- Ti2SnN, film with its surfaces parallel to the (11-20) planes, about 8 Å thick (on the ordered crystal's own axes), with Si for the outermost Sn: r²SCAN net spin moment 0.09 Bohr magnetons per atom
- HfPd9Zn2 (space group #123), In_Pd (site 2 of 4), 1 in 36: HSE06 average DOS within approximately ±0.4 eV of the Fermi level 0.502 states/eV per atom
- Ag2HgGeS3Te(010) slab (space group #8), 12.0 Å film: r²SCAN valence band maximum below the vacuum level 5.90 eV
- MgZrPdAg (space group #216): r²SCAN lattice parameter along the a axis 6.619 angstrom
- Cd3S2Se(010) slab (space group #9), 7.3 Å film: PBEsol surface energy per unit area 0.34 J/m^2
- Ti2Ni9Sb (space group #123), Pb_Sb, 1 in 4: PET-MAD-S 1.6 (machine-learned potential) substitution energy E_sub 1.12 eV
- La6BiO12 (space group #148), Cl_O (next to 1 Bi), 1 in 24: PBEsol substitution energy E_sub -0.17 eV
- Zn3In2Ge3N8 (space group #6), neutral v_N (site 2 of 8), 32-atom cell, from the pure elements: HSE06 (remark: doubtful: it includes the strain energy of another functional's geometry) formation energy 3.19 eV
- 4H-silver (space group #194), Si_Ag (site 1 of 2), 1 in 36: HSE03 average DOS within approximately ±0.4 eV of the Fermi level 0.241 states/eV per atom
- In2GaPSb2(100) slab (space group #119), 4.4 Å film: PBEsol surface energy per unit area 0.44 J/m^2
- ZrNi2Al5 (space group I4/mmm), W substituting for Zr, 1 in 5: r2SCAN+SOC average DOS within approximately ±0.4 eV of the Fermi level 0.276 states/eV per atom
- NaTl2AlF6 (space group #225), Zn_Tl, 1 in 8: r²SCAN calculated largest eigenvalue gap in the neighborhood of the Fermi level 2.375 eV, calculated E_LUMO − E_HOMO 1.356 eV
- In6GaAlP8 (space group #160), neutral v_P (site 4 of 8), 48-atom cell: r2SCAN+D3(BJ)-ATM (remark: doubtful: the moment doesn't fit the electron count, so bands are partly filled on this k-mesh) net spin magnetic moment per cell 0.884 μ_B, maximum local spin moment 0.118 μ_B
- calcium stannate (space group #148), Ga_Sn, 1 in 8: r²SCAN lattice parameter along the a axis 5.477 angstrom, lattice parameter c 15.28 angstrom, doped-site bond distance d_avg, averaged over the 6 nearest neighbours 2.028 angstrom, volumetric strain based on volume per atom -1.048 %
- Y2ZnSn (space group #11): r2SCAN+D3(BJ)-ATM average DOS within approximately ±0.2 eV of the Fermi level 0.886 states/eV per atom
- Ba2Pt2Au2BiAsSb2 (space group #6): r²SCAN calculated bandgap energy 0.00 eV
- chalcopyrite zinc silicon arsenide (space group #122), Ga_Si, 1 in 8: r²SCAN lattice parameter along the a axis 5.592 angstrom, lattice parameter c 11.05 angstrom, doped-site bond distance d_avg, averaged over the 4 nearest neighbours 2.436 angstrom, volumetric strain based on volume per atom 0.535 %
- In2Ga3P3S3 (space group #6), neutral v_Ga (next to 3 P and 1 S), 33-atom cell: r²SCAN mean radial shift ⟨Δr⟩ of the defect's first neighbours (negative if inward) -0.403 angstrom, largest host-atom relaxation distance 1.379 angstrom
- Ca3LaGe2(110) slab (space group #26), 12.7 Å film: r2SCAN+D3(BJ)-ATM average DOS within approximately ±0.2 eV of the Fermi level 0.451 states/eV per atom
- Ta2Pd3 (space group #139): r²SCAN formation enthalpy -0.31 eV atom⁻¹
- Ge4SSe2Te (space group #6), isolated sheet, 3 layers: r2SCAN+rVV10+SOC calculated bandgap energy 1.03 eV
- In3Ga2As2Sb3 (space group R3m), N substituting for As (next to 4 In), 1 in 8: r2SCAN+SOC (remark: doubtful: it includes the strain energy of another functional's geometry) substitution energy E_sub 1.91 eV
- RhNiAuIn (space group #216), neutral Au_Ni, 32-atom cell, from the pure elements: r2SCAN+rVV10 formation energy 0.11 eV
- alpha-Sr2VO4: PBEsol average DOS within approximately ±0.4 eV of the Fermi level 0.294 states/eV per atom, spin polarization near E_F 70.37 %, maximum local spin moment 0.595 μ_B